{"compound": "Rh3Al16", "space_group": "Ccce", "method": "r²SCAN", "distance between the nearest rhodium and aluminum atoms [Å]": 2.42}
{"compound": "AcTeCl", "space_group": "Pnma", "method": "r²SCAN+rVV10", "distance between the nearest actinium and chlorine atoms [Å]": 3.09, "distance between the nearest actinium and tellurium atoms [Å]": 3.40}
{"compound": "Sr2Pd3ZnAs4", "space_group": "P-4m2", "method": "r²SCAN", "distance between the nearest palladium and arsenic atoms [Å]": 2.53, "distance between the nearest zinc and arsenic atoms [Å]": 2.62, "distance between the nearest strontium and arsenic atoms [Å]": 3.35}
{"compound": "BaSr3I8", "space_group": "R-3m", "method": "r²SCAN+rVV10", "distance between the nearest strontium and iodine atoms [Å]": 3.28, "distance between the nearest barium and iodine atoms [Å]": 3.42}
{"compound": "Pt2RhSi", "space_group": "Fmmm", "method": "r²SCAN", "distance between the nearest rhodium and silicon atoms [Å]": 2.37, "distance between the nearest platinum and silicon atoms [Å]": 2.42}
{"compound": "CsAgSiAs2", "space_group": "Cmme", "method": "r²SCAN+rVV10", "distance between the nearest silicon and arsenic atoms [Å]": 2.37, "distance between the nearest silver and arsenic atoms [Å]": 2.49, "distance between the nearest cesium and arsenic atoms [Å]": 3.72}
{"compound": "Sc6AuAs2Se3", "space_group": "C2/m", "method": "r²SCAN", "distance between the nearest scandium and arsenic atoms [Å]": 2.69, "distance between the nearest scandium and selenium atoms [Å]": 2.72, "distance between the nearest scandium and gold atoms [Å]": 2.74}
{"compound": "CaFe(NO)(CN)5·4H2O", "space_group": "P-1", "method": "r²SCAN+rVV10", "distance between the nearest oxygen and hydrogen atoms [Å]": 0.96, "distance between the nearest oxygen and nitrogen atoms [Å]": 1.12, "distance between the nearest carbon and nitrogen atoms [Å]": 1.16, "distance between the nearest iron and nitrogen atoms [Å]": 1.65, "distance between the nearest calcium and oxygen atoms [Å]": 2.36}
{"compound": "La3YZr4O14", "space_group": "R-3m", "method": "r²SCAN", "distance between the nearest zirconium and oxygen atoms [Å]": 2.10, "distance between the nearest yttrium and oxygen atoms [Å]": 2.21, "distance between the nearest lanthanum and oxygen atoms [Å]": 2.36}
{"compound": "Ca2Zn3GaGe4", "space_group": "P-4m2", "method": "r²SCAN", "distance between the nearest zinc and germanium atoms [Å]": 2.42, "distance between the nearest gallium and germanium atoms [Å]": 2.59, "distance between the nearest calcium and zinc atoms [Å]": 3.29}
{"compound": "ordered Sr0.5Ca1.5Zn", "space_group": "P4mm", "method": "r²SCAN", "distance between the nearest calcium and zinc atoms [Å]": 3.15, "distance between the nearest strontium and zinc atoms [Å]": 3.33}
{"compound": "V3Cr3Ga2", "space_group": "R32", "method": "r²SCAN", "distance between the nearest vanadium and chromium atoms [Å]": 2.41, "distance between the nearest chromium and gallium atoms [Å]": 2.65}